Calculated properties

compound & space group & system & theory & remark & result \\
\hline
rock-salt yttrium nitride & Fm-3m & - & LAK & - & G_VRH 124.1 GPa; isotropic Young's modulus in the Voigt–Reuss–Hill (VRH) scheme 298.3 GPa; C11 322.7 GPa; C12 88.63 GPa; C44 129.1 GPa \\
B2 LaMg & - & (110) plane strained biaxially by +1%, remaining dimensions unchanged & PET-OMAD-S (machine-learned potential) & - & frequency of the lowest Γ-point optical mode (negative values denote imaginary frequencies) 183.8 cm-1 \\
PbGe5C2 & P3m1 & at 4 GPa & DFT-PBEsol & doubtful: the k-mesh, or the interpolation on it, may be too coarse & DOS near EF (about ±0.2 eV) 0.232 states/eV per atom \\
As2Te3 & - & sheet & DFT-r2SCAN & - & frequency of the lowest Γ-point optical mode (negative values denote imaginary frequencies) 29.89 cm-1 \\